First-principles data

formula & space group & system & method & remark & result \\
\hline
Sn12Rh12SbS11 & P1 & - & PBEsol & - & theoretical electronic gap between occupied and empty levels 0.000 eV \\
Cu2Au3 & - & (001) film, t_film ≈ 13 Å, surface ∥ parent {111}_tet, Pd replacing the outermost Au & r2SCAN & - & work function Φ 4.59 eV \\
In4Se3S & Pm & neutral vacant S site (Va_S), 32-atom cell, μ_i = μ_i(pure element) & LDA & - & defect formation enthalpy ΔH_f 2.56 eV \\
Zn2CdMgSe4 & Cm & (010) slab, slab thickness = 6.2 Å & HSE06 & - & ⟨d_NN⟩ 2.462 Å; distance between the top and bottom atomic planes of the slab 4.527 Å; smallest interatomic separation 2.388 Å \\
V3C & Pnma & (010) slab, slab thickness = 6.5 Å & HSE06 & - & work function Φ 4.09 eV \\
AgLa2Sr & P4mm & - & r²SCAN+D3(BJ)-ATM+SOC & - & electronic density of states near the Fermi level (within about 0.2 eV) 1.221 states/eV per atom \\
GaRhV6 & Pm-3 & Fe on the Rh site (Fe_Rh), 1/4 substitution & r2SCAN & - & electronic density of states near the Fermi level (within about 0.4 eV) 0.970 states/eV per atom \\
UPtIn & P-62m & - & PBEsol & - & electronic density of states near the Fermi level (within about 0.2 eV) 2.136 states/eV per atom; spin polarization around the Fermi energy 80.53 %; maximum local spin moment 1.929 μB \\
AgYS2 & P2/m & - & N12 & - & m_h* (harmonic average over directions) 0.441 m0 \\
In5N2P2Sb & I-4m2 & neutral vacant In site (Va_In) (next to 4 P), 30-atom cell, μ_i = μ_i(pure element) & MACE-MPA-0 (machine-learned potential) & - & defect formation enthalpy ΔH_f 2.46 eV \\
RbFr2Sb & P63/mmc & - & HSE06 & - & theoretical energy band gap 0.29 eV \\
TiWN2 & P3m1 & (11-20) surface, 6.1 Å film & r²SCAN+D3(BJ) & - & work function Φ 3.59 eV \\
In2ZnY & P4/mmm & neutral Y antisite on the In site (Y_In), 32-atom cell, μ_i = μ_i(pure element) & PBEsol & - & defect formation enthalpy ΔH_f 0.69 eV \\
WCo6Mn6Ge5 & P-62m & middle dopant–dopant configuration & HISS & - & electronic density of states near the Fermi level (within about 0.4 eV) 0.291 states/eV per atom; spin polarization around the Fermi energy -33.15 %; maximum local spin moment 3.919 μB \\
IrFeV4Ta2 & Pm & - & r2SCAN & - & electronic density of states near the Fermi level (within about 0.4 eV) 0.712 states/eV per atom; Voigt–Reuss–Hill shear modulus 114.8 GPa; E_Hill 296.9 GPa; energy relative to the composition-weighted average of V6FeIr and Ta6FeIr in their Pm-3 forms 42.49 meV/atom; Poisson's ratio (Hill) 0.293; polycrystalline P-wave velocity 5.744 km s⁻¹ \\
Ti2C & Pnma & - & r2SCAN & - & lattice parameter along the a axis 10.12 Å; b 3.131 Å; c-axis lattice parameter 5.016 Å; density ρ 4.504 g/cc; ⟨d_NN⟩ 2.101 Å; smallest interatomic separation 2.099 Å \\
Ba4Bi2S & C2/m & (010) surface, 9.6 Å film & r²SCAN+SOC & - & E_vac − E_VBM 2.13 eV \\
HfAg2Cl6 & P-31m & sheet, 4 layers thick & mTASK & doubtful: the cell may not be fully relaxed & electron affinity 3.30 eV \\
In8P4As3Sb & P3m1 & Ge on the As site (Ge_As) (site 3 of 3), 1/9 substitution & r2SCAN & - & substitution energy E_sub 1.32 eV \\
Na3Sr2CaSb2Bi & Amm2 & neutral Na vacancy (site 2 of 2), 36-atom cell & LDA & doubtful & total spin magnetic moment of the cell 0.017 μB; maximum local spin moment 0.006 μB \\
MoRbTeO6 & P312 & - & PET-MAD-S 1.6 (machine-learned potential) & - & elastic modulus C44 12.26 GPa; Poisson's ratio (Hill) 0.327; polycrystalline P-wave velocity 4.221 km s⁻¹; polycrystalline transverse sound velocity 2.139 km s⁻¹; Debye temperature Θ_D from the average sound velocity 277.2 K \\
HfBe2 & P6/mmm & (11-20) slab, slab thickness = 9.4 Å & r2SCAN & - & electronic density of states near the Fermi level (within about 0.2 eV) 0.886 states/eV per atom \\
HfCu2 & P6/mmm & Au substituting for Cu, 1 in 24 & PBEsol & - & electronic density of states near the Fermi level (within about 0.4 eV) 0.532 states/eV per atom \\
Al4Rh3Ru & Pmmm & neutral vacant Al site (Va_Al) (next to 6 Al, 6 Rh and 2 Ru), 32-atom cell, μ_i = μ_i(pure element) & HSE06 & doubtful: it includes the strain energy of another functional's geometry & defect formation enthalpy ΔH_f 4.57 eV \\